Calculated properties

BaEuZnS3 (No. 63) by r²SCAN+rVV10 -> band center ε_3d − E_F of occupied Zn states -8.62 eV, n(S 3p) per atom summed over filled states 5.0, band center ε_3p − E_F of occupied S states -4.09 eV
skutterudite IrAs3 by r²SCAN -> K/μ 1.48, longitudinal sound velocity 5.52 km/s, S-wave velocity V_S 3.29 km/s, Debye velocity 3.64 km/s, T_D 405 K, κ_min 0.94 W/(m K)
BaZn(CO3)F2 (No. 176) by HSE06 + spin-orbit coupling -> smallest principal electron effective mass 0.52 mₑ, m_e* (heaviest direction) 0.58 mₑ, electron effective mass m_n* (density of states) 0.53 mₑ, conduction band effective density of states N_c at room temperature 9.6e+18 per cm³, effective hole mass 31 mₑ, hole effective mass along the lightest direction 30 mₑ
Y2ScZrBi4 (No. 10) by r²SCAN+rVV10 -> n(Y 4d) per atom summed over filled states 2.0, n(Sc 3d) per atom summed over filled states 1.8, band center ε_3d − E_F of occupied Sc states -2.39 eV, n(Zr 4d) per atom summed over filled states 2.9, band center ε_4d − E_F of occupied Zr states -2.62 eV, n(Bi 6s) per atom summed over filled states 1.6
CoMnAlO4 (No. 91) by r²SCAN+U -> energy above the convex hull 68 meV per atom, D_calc 4.94 g/cc
Sc2RuSn (P4/mmm) by r²SCAN -> CIE 1976 lightness 77, a* 3, CIELAB b* 2, CIELAB chroma 4
Ni(C2H8N2)(C2O4) (No. 12) by r²SCAN+rVV10 -> mean Ni spin magnetic moment including the spin polarization it induces 2 μB
C8H20NiO8 (No. 2) by r²SCAN+rVV10 -> n(Ni 3d) per atom summed over filled states 8.3, occupied Ni 3d band center relative to the valence band maximum -1.00 eV, n(H 1s) per atom summed over filled states 0.6, occupied H 1s band center relative to the valence band maximum -5.51 eV, n(C 2p) per atom summed over filled states 2.8, occupied C 2p band center relative to the valence band maximum -4.69 eV
C2H8NO3P (No. 19) by r²SCAN+rVV10 -> electron effective mass m_n* (density of states) 1.1 mₑ, conduction band effective density of states N_c at room temperature 3e+19 per cm³, energy of the next conduction band above the lowest one 0.45 eV, effective hole mass 6.2 mₑ, valence-band density-of-states effective mass 7.2 mₑ, effective DOS N_v (T = 300 K) 4.8e+20 per cm³
CaAuP (P63/mmc) by r²SCAN -> average atomic basin volume of calcium from Bader analysis 13.4 Å3, average atomic basin volume of gold from Bader analysis 25.5 Å3, average atomic basin volume of phosphorus from Bader analysis 23.5 Å3
LiLaZn2H8 (No. 147) by r²SCAN + spin-orbit coupling -> SOC-corrected r2SCAN band gap 2.92 eV
Au3Bi5Sb (No. 157) by r²SCAN+rVV10 -> distance between the nearest gold and antimony atoms 2.76 Å, distance between the nearest gold and bismuth atoms 2.85 Å
Cs2HfBr4Cl2 (No. 12) by r²SCAN+rVV10 -> energy above the convex hull 18 meV per atom, crystal binding energy relative to isolated atoms 3.94 eV/atom, D_calc 4.68 g/cc, formation energy with SOC -2.068 eV/atom
LaCoGe (P4/nmm) by r²SCAN (remark: metallic, and in good metals electrons carry most of the heat) -> K/μ 1.80, longitudinal sound velocity 3.91 km/s, S-wave velocity V_S 2.21 km/s, Debye velocity 2.45 km/s, T_D 264 K, κ_min 0.61 W/(m K)
SrCaCoF6 (No. 163) by r²SCAN+U shifted to the HSE06 gap -> direct-transition absorption onset at α = 1 × 10⁴ cm⁻¹ 7.81 eV, calculated optical absorption onset relative to E_g 2.55 eV, direct-transition absorption onset at α = 10 × 10⁴ cm⁻¹ 8.22 eV, linear absorption coefficient (direct transitions, 589 nm) 0.00 per μm, ideal solar cell efficiency η (thickness L = 0.5 μm, direct absorption) 0.0 %
Cs2MnBr4Cl2 (No. 139) by r²SCAN+U+rVV10 -> E_f -1.48 eV/atom
Ba3GeAs4 (No. 62) by r²SCAN + spin-orbit coupling -> spin splitting ΔE_VB 0.00 meV, valence-band linear Rashba/Dresselhaus spin-splitting coefficient 0.00 eV Å, spin splitting Δ_CB 0.00 meV, spin-splitting coefficient α for conduction electrons 0.00 eV Å
Sc2CuSb (No. 38) by r²SCAN -> average atomic basin volume of scandium from Bader analysis 12.8 Å3, average atomic basin volume of copper from Bader analysis 24.6 Å3, average atomic basin volume of antimony from Bader analysis 33.0 Å3
Cs2RbMnF6 (No. 87) by r²SCAN+U -> m_h (∥ ab) 31 mₑ, hole mass parallel to the c-axis 1.6 mₑ
La4InAl (No. 12) by r²SCAN -> log-log slope of magnetic moment versus volume 1.68, bulk modulus B 35.1 GPa
Na5Fe2(CO3)2(PO4)2 (Pm) by r²SCAN+U -> spacing between the uppermost valence band and the next one of like spin 1.03 eV
Na4Se3S (P3m1) by r²SCAN -> energy above the convex hull 6 meV per atom, crystal binding energy relative to isolated atoms 2.85 eV/atom, D_calc 3.07 g/cc
Ta4Nb3Co6 (No. 166) by r²SCAN -> n(Ta 5d) per atom summed over filled states 4.1, band center ε_5d − E_F of occupied Ta states -2.45 eV, n(Nb 4d) per atom summed over filled states 4.4, band center ε_4d − E_F of occupied Nb states -2.36 eV, n(Co 3d) per atom summed over filled states 7.8, band center ε_3d − E_F of occupied Co states -2.30 eV
YVSi (No. 129) by r²SCAN -> CIE 1976 lightness 75, a* 1, CIELAB b* 1, CIELAB chroma 2